Relaxed structures from a DFT study of CO adsorbed on a free monolayer of MoSe2

They can include metastable forms and reference structures, such as a clean host or a free molecule. Learned potentials proposed many of the starting structures, and made any amorphous part.

A slab (CMo16OSe32), relaxed in r2SCAN+rVV10 with the first atom held:
50
Lattice="13.2216 0 0 -6.6108 11.4502 0 0 0 20" pbc="T T F"
Se 1.653 0.954 5
Se 4.958 0.954 5
Se 8.263 0.954 5.001
Se 11.568 0.954 5.001
Se -0.001 3.816 4.999
Se 3.306 3.817 5.001
Se 6.61 3.817 5.001
Se 9.916 3.816 5
Se -1.653 6.68 5
Se 1.652 6.68 5
Se 4.958 6.678 5.002
Se 8.263 6.68 5
Se -3.306 9.542 5
Se 0 9.542 5.001
Se 3.305 9.541 5.001
Se 6.61 9.541 5.001
Mo 0 1.908 6.656
Mo 3.305 1.907 6.657
Mo 6.61 1.907 6.657
Mo 9.916 1.908 6.657
Mo -1.653 4.771 6.656
Mo 1.651 4.772 6.655
Mo 4.958 4.771 6.659
Mo 8.264 4.771 6.656
Mo -3.306 7.634 6.657
Mo 0 7.634 6.657
Mo 3.305 7.633 6.657
Mo 6.61 7.633 6.658
Mo -4.958 10.496 6.657
Mo -1.653 10.497 6.657
Mo 1.652 10.496 6.657
Mo 4.958 10.496 6.657
Se 1.652 0.954 8.313
Se 4.958 0.954 8.315
Se 8.263 0.954 8.314
Se 11.569 0.954 8.313
Se -0.001 3.817 8.312
Se 3.302 3.816 8.311
Se 6.613 3.816 8.312
Se 9.916 3.817 8.313
Se -1.653 6.679 8.313
Se 1.652 6.679 8.314
Se 4.958 6.68 8.315
Se 8.263 6.679 8.314
Se -3.306 9.542 8.313
Se -0.001 9.542 8.314
Se 3.305 9.541 8.314
Se 6.611 9.542 8.314
C 4.921 3.778 11.509
O 4.897 4.891 11.685

A slab (CMo16OSe32), relaxed in r2SCAN+rVV10 with the first atom held:
50
Lattice="13.2216 0 0 -6.6108 11.4502 0 0 0 20" pbc="T T F"
Se 1.653 0.954 5
Se 4.958 0.953 5
Se 8.264 0.953 5.001
Se 11.569 0.954 5
Se 0 3.816 5
Se 3.305 3.816 5
Se 6.611 3.816 4.999
Se 9.917 3.816 5
Se -1.652 6.679 5
Se 1.652 6.678 4.999
Se 4.959 6.678 4.999
Se 8.264 6.679 5
Se -3.305 9.541 5
Se 0.001 9.542 5
Se 3.305 9.541 5
Se 6.611 9.541 5
Mo 0 1.908 6.657
Mo 3.306 1.908 6.656
Mo 6.61 1.908 6.655
Mo 9.917 1.908 6.656
Mo -1.652 4.77 6.656
Mo 1.653 4.77 6.656
Mo 4.958 4.77 6.656
Mo 8.264 4.77 6.656
Mo -3.305 7.633 6.656
Mo 0 7.633 6.656
Mo 3.306 7.631 6.655
Mo 6.611 7.633 6.656
Mo -4.958 10.496 6.656
Mo -1.652 10.495 6.656
Mo 1.652 10.495 6.658
Mo 4.959 10.496 6.656
Se 1.653 0.954 8.313
Se 4.958 0.953 8.313
Se 8.263 0.956 8.311
Se 11.569 0.953 8.314
Se 0 3.816 8.313
Se 3.306 3.816 8.312
Se 6.611 3.816 8.312
Se 9.916 3.816 8.313
Se -1.652 6.679 8.313
Se 1.653 6.679 8.313
Se 4.958 6.678 8.312
Se 8.264 6.679 8.312
Se -3.305 9.541 8.313
Se -0.001 9.541 8.315
Se 3.307 9.539 8.31
Se 6.611 9.541 8.312
C 2.154 10.755 11.437
O 3.081 11.281 11.801

A slab (CMo16OSe32), relaxed in r2SCAN+rVV10 with the first atom held:
50
Lattice="13.2216 0 0 -6.6108 11.4502 0 0 0 20" pbc="T T F"
Se 1.653 0.954 5
Se 4.958 0.954 4.999
Se 8.264 0.954 4.999
Se 11.569 0.954 4.999
Se 0 3.817 4.999
Se 3.305 3.815 4.999
Se 6.611 3.816 4.998
Se 9.916 3.816 4.999
Se -1.653 6.678 5
Se 1.653 6.678 4.999
Se 4.958 6.679 4.998
Se 8.264 6.679 4.999
Se -3.305 9.541 4.999
Se 0 9.541 4.999
Se 3.305 9.541 4.999
Se 6.611 9.541 4.998
Mo -0.001 1.908 6.655
Mo 3.306 1.908 6.657
Mo 6.611 1.908 6.655
Mo 9.916 1.908 6.655
Mo -1.652 4.77 6.656
Mo 1.653 4.77 6.656
Mo 4.959 4.77 6.654
Mo 8.264 4.77 6.656
Mo -3.305 7.633 6.656
Mo 0 7.633 6.656
Mo 3.305 7.633 6.655
Mo 6.611 7.633 6.655
Mo -4.958 10.495 6.655
Mo -1.653 10.495 6.656
Mo 1.653 10.495 6.655
Mo 4.958 10.495 6.655
Se 1.651 0.952 8.31
Se 4.96 0.953 8.312
Se 8.263 0.954 8.312
Se 11.569 0.954 8.312
Se 0 3.816 8.313
Se 3.307 3.818 8.311
Se 6.611 3.816 8.312
Se 9.916 3.816 8.312
Se -1.653 6.679 8.312
Se 1.653 6.679 8.312
Se 4.958 6.678 8.311
Se 8.264 6.679 8.312
Se -3.305 9.541 8.312
Se 0 9.541 8.312
Se 3.306 9.541 8.312
Se 6.611 9.541 8.312
C 3.045 1.849 11.5
O 2.304 2.636 11.815

A slab (CMo16OSe32), relaxed in r2SCAN+rVV10 with the first atom held:
50
Lattice="13.2216 0 0 -6.6108 11.4502 0 0 0 20" pbc="T T F"
Se 1.653 0.954 5
Se 4.958 0.954 5.001
Se 8.264 0.954 5.001
Se 11.568 0.954 5.001
Se 0 3.817 5
Se 3.305 3.816 5
Se 6.61 3.816 5
Se 9.916 3.816 5.001
Se -1.653 6.679 5
Se 1.652 6.679 5.001
Se 4.958 6.679 5
Se 8.263 6.679 5
Se -3.305 9.542 5
Se 0 9.542 5.001
Se 3.305 9.541 5
Se 6.611 9.541 5
Mo 0.001 1.909 6.656
Mo 3.305 1.908 6.657
Mo 6.612 1.908 6.657
Mo 9.915 1.908 6.659
Mo -1.652 4.771 6.656
Mo 1.653 4.771 6.657
Mo 4.958 4.771 6.657
Mo 8.262 4.771 6.656
Mo -3.306 7.633 6.657
Mo 0 7.633 6.657
Mo 3.305 7.633 6.657
Mo 6.611 7.633 6.656
Mo -4.958 10.496 6.656
Mo -1.653 10.496 6.657
Mo 1.653 10.497 6.657
Mo 4.958 10.494 6.656
Se 1.653 0.954 8.313
Se 4.958 0.954 8.313
Se 8.263 0.954 8.316
Se 11.57 0.952 8.311
Se 0 3.817 8.314
Se 3.305 3.817 8.313
Se 6.611 3.816 8.313
Se 9.915 3.819 8.311
Se -1.653 6.679 8.313
Se 1.653 6.679 8.313
Se 4.958 6.679 8.313
Se 8.263 6.679 8.313
Se -3.306 9.541 8.313
Se 0 9.542 8.314
Se 3.305 9.542 8.313
Se 6.611 9.541 8.313
C 10.455 2.224 11.443
O 11.382 2.764 11.788
